formula & functional & magnitude of d$_{33}$ along [001] [pC/N] \\
\hline
zinc blende LiBr & r2SCAN+rVV10, for one domain at 0 K & 0.0 \\